DFT results

At the rev-vdW-DF2//r2SCAN+rVV10 level, the reaction SiMe3(NMe2) → SiMe3* + NMe2* (dissociative adsorption) on bare wurtzite ZnO(10-10) (1.34 nm² cell) (remark: not checked against measurements; a structure isn't fully relaxed; charge probably enters the slab's conduction band, so it's sensitive to the k-mesh and method) shows a product energy referenced to the separated reactants of -1.19 eV.
According to r²SCAN, an In atom (bonded to 5 O; 2.61 Å from the defect) at interstitial H (charge +1; as a hydroxyl; nearest metals Zn at 2.5 Å, In at 2.6 Å, Ga at 2.9 Å, Zn at 2.9 Å and Zn at 3.1 Å) in non-crystalline InGaZnO4 formed by cooling at 3 kelvin per picosecond (remark: not checked against measurements; a learned potential made the glass; includes a lasting rearrangement of the glass; without the cell's charged background, about 0.2 eV higher per unit of positive charge; with the core hole its sign may differ) has an initial-state ΔBE(In 1s) vs. the In mean in the defect-free film of 0.29 eV and an initial-state contribution to the In 1s binding energy shift, referenced to the same atom with no defect present of 0.06 eV.